formula; case; theory; remark; transition-state destabilisation relative to the clean surface, both energies referenced to the gas (positive = less stable) [eV]
NH3(ads) → NH2(ads) + H(ads) on Mo(110) at a C6H6 precoverage of 1.7 nm⁻²; 1.75 nm² cell; optB88-vdW//rev-vdW-DF2; "the same calculation in rev-vdW-DF2 missed its lab check on clean surfaces' barriers; the clean surface's cell may differ in width"; 0.15
reaction Ru(C2H5)Cp(CO)2* → Ru(C2H5)Cp(CO)* + CO* on Ru(0001) precovered with 5.0 C2H5 per nm²; 1.59 nm² cell; r²SCAN+rVV10//rev-vdW-DF2; "the same calculation in rev-vdW-DF2 missed its lab check on clean surfaces' barriers; the layer rearranges into a higher form than its reference, and a lower one may exist; the search may have missed a lower arrangement of the layer; it binds differently on the clean surface"; 2.21